Calculated properties

1. Mn2FeGaO6 (P1): r2SCAN+U theoretical derivative of the smallest direct gap with respect to ln V 2.81 eV, logarithmic derivative of the magnetic moment with respect to volume 0.26, inverse volume compressibility 185 GPa
2. Ta2SrBa3O9 (P-3m1): r2SCAN theoretical derivative of the smallest direct gap with respect to ln V -0.77 eV, inverse volume compressibility 105 GPa
3. SnBrCl (Pnma): r2SCAN+rVV10 theoretical derivative of the smallest direct gap with respect to ln V 0.62 eV, inverse volume compressibility 17.0 GPa
4. braunite (Mn7SiO12): r2SCAN+U theoretical derivative of the smallest direct gap with respect to ln V -0.96 eV, logarithmic derivative of the magnetic moment with respect to volume 0.20, inverse volume compressibility 183 GPa
5. Cu2BaP2Se6 (P-1): r2SCAN+rVV10 theoretical derivative of the smallest direct gap with respect to ln V 1.69 eV, inverse volume compressibility 25.5 GPa
6. RuSi2 (Cmce): r2SCAN theoretical derivative of the smallest direct gap with respect to ln V -1.07 eV, inverse volume compressibility 200 GPa
7. HgBeTe2 (Cm): r2SCAN+rVV10 theoretical derivative of the smallest direct gap with respect to ln V -2.88 eV, inverse volume compressibility 50.7 GPa
8. hexagonal In2ZnS4 (P-3m1): r2SCAN+rVV10 theoretical derivative of the smallest direct gap with respect to ln V -0.50 eV, inverse volume compressibility 33.8 GPa